Simulation summary

According to one-shot HSE06 on r2SCAN+rVV10 orbitals and geometries, an unsupported 5-cation-layer ZrO2 (101) slab cleaved from the tetragonal P42/nmc phase (bare surfaces, 2 × 1 lateral supercell, indices for lattice parameters 3.6, 3.6 and 5.2 Å) (remark: not checked against measurements; the k-mesh can miss a band edge) has an energy from the valence band maximum to the vacuum level (average of both surfaces) of 7.89 eV, a depth of the conduction band minimum below the vacuum level, averaged over both faces of 2.43 eV and a computed bandgap (counting any surface states) of 5.5 eV.

At the RPBE-D3//r2SCAN+rVV10 level, ZrCp(NMe2)3 adsorbed on 4H-SiC(0001), with one H on each top Si atom (not dissociated, surface concentration 1.02E14 cm-2) (remark: not checked against measurements) shows an energy of adsorption, negative when adsorption is favorable of -0.66 eV.

At the RPBE//rev-vdW-DF2 level, *COH → *CO + *H on the Co/Si-terminated CoSi(100) facet (remark: the saddle has no imaginary mode on a rigid slab; the saddle is mainly another motion than the bond's breaking) shows a forward activation barrier from the adsorbed reactant of 0.27 eV.

According to DD-r2SCAN, v_Hf in ferroelectric orthorhombic hafnia (total magnetic moment 1 μB for q = -1 and 0 μB for q = -2) (remark: such values missed their lab check) has a vertical emission energy for radiative capture of an electron by the defect in charge state -1 of 2.96 eV, a vertical defect-to-conduction-band transition energy, initial charge -2 of 6.14 eV, a vertical emission energy for radiative hole capture at charge state -2 of 0.74 eV and a vertical hole photoionization energy of the defect in charge state -1 of 3.92 eV.

At the r2SCAN with HSE06 band edges level, Ta_i in ordered Hf0.5Zr0.5O2 in #2 (ordered alloy) (remark: a lower state may be missing; an unsure finite-size correction; such peaks were too low in GaN) shows a peak photon energy emitted if hole capture by the +3 charge state is radiative of 2.21 eV.

At the ωB97M-V//ωB97X-D3(BJ) level, the gas-phase dissociative ionization e⁻ + ZnH(NEtMe) → ZnH + NEtMe⁺ (rearranged) + 2 e⁻ (remark: not checked against measurements) shows a reaction threshold energy from thermochemistry at 0 K of 8.17 eV.

At the harmonic transition-state theory on optB88-vdW//rev-vdW-DF2 level, the reaction Ru(CH3)Cp(CO)2* → Ru(CH3)Cp(CO)* + CO* on Ru(0001) (remark: the same calculation in rev-vdW-DF2 missed its lab check on barriers; the saddle has no imaginary mode on a rigid slab; it probably has a faster way to split) shows a base-10 logarithm of the forward reaction rate constant in s⁻¹ at 200 °C of 12.1, a base-10 logarithm of the forward reaction rate constant in s⁻¹ at 300 °C of 12.3, a base-10 logarithm of the forward reaction rate constant in s⁻¹ at 400 °C of 12.4, a log₁₀(k_−1/s⁻¹), reverse step, per site with θ = 1 for each reacting adsorbate, T = 300 °C of 6.4 and a log10 of the reactive sticking coefficient at 300 °C of 0.0.

According to HSE06-D3(BJ)//r2SCAN+rVV10, the etch step (*Si)GeF3 + HF(g) + H2O(g) → *SiH + GeF4(g) + H2O(g) (HF breaking the last Ge-Si back bond, with H2O as the proton's relay; once the site has reacted with 2 HF) on Si0.5Ge0.5(100)-(2×1), with one H on each dimer atom (bonded neighbors of one Ge in the initial state: F (1.72 Å), F (1.74 Å), F (1.74 Å), Si (2.39 Å), lateral cell area 1.22 nm²) (remark: not checked against measurements; one random arrangement of the alloy) has an E_coads of both molecules before reaction (negative if bound) of -0.75 eV, a ΔEr from isolated reactants to desorbed products of 0.39 eV, an energy change from the separated reactants to the products as adsorbed, desorption not included of 0.43 eV and an energy required to desorb both product molecules into the gas phase of -0.04 eV.